According to PBEsol+SOC, ordered CeSeBr0.5Cl0.5 [#115] (+1% strain applied along the [001] axis) has a net moment of 0.30 μB/atom.
At the r2SCAN level, Al6Ni5 [#71] (biaxially strained by +1% in the (001) plane) shows a volume of 12.7 Å³/atom.
According to HSEsol, CoCsH6Zn [#149] has a volume of 11.9 Å³/atom.
According to PBEsol, UPd2Si2 [I4/mmm] (+1.2% biaxial strain in the (001) plane) has a density of states within about 0.4 eV of the Fermi level of 1.534 states/eV per atom, an energy relative to the unstrained cell of 3.165 meV/atom and a mean in-plane stress, positive in tension of 2.252 GPa.
At the GFN1-xTB (tight binding) level, Se8VW3 [#25] (biaxially strained by -0.5% in the (010) plane) shows a density of states within about 0.4 eV of the Fermi level of 0.421 states/eV per atom, an energy relative to the unstrained cell of 0.439 meV/atom and a mean in-plane stress, positive in tension of -0.804 GPa.
At the LDA level, NbIrCoAl [P42/mmc] shows a density of states within about 0.2 eV of the Fermi level of 0.835 states/eV per atom, a spin polarisation near the Fermi level of 0.29 % and a largest spin moment on one atom of 1.191 μB.
At the MACE-MPA-0 (machine-learned potential) level, Ba2IrS6Zn [#225] shows a volume of 23.0 Å³/atom.
According to MACE-MPA-0 (machine-learned potential), ordered In0.5Ga0.25Al0.25Sb [#38] (biaxially strained by -0.5% in the (001) plane) (remark: without LO-TO splitting) has a top optical phonon of 282 cm-1.
At the GFN1-xTB (tight binding) level, In2Ga2P3Sb [Cm] (+3% biaxial strain in the (010) plane) shows an energy relative to the unstrained cell of 17.07 meV/atom and a mean in-plane stress, positive in tension of 3.518 GPa.
According to rev-vdW-DF2, S2Se4Sn2Ta [#12] has a calculated band gap of 0.00 eV.
According to HSE06+BSE, O8ScSe2Tl [#164] has a median energy of the optical transitions of 7.286 eV.
According to PET-OMat-S (machine-learned potential), Pb7SSe5Te [#160] has an energy of formation of -0.54 eV/atom.